Simulation summary

| Crystal | Space group | Functional | Remark | Magnetic moment [μ_B/atom] |
|---|---|---|---|---|
| Cu5Na10O20SnTi4 | C2/m, monoclinic | r2SCAN+U | the magnetic order is undecided | 0.12 |
| Bi2O7Si2 | Fd-3m, cubic | HSE06 | - | 0.00 |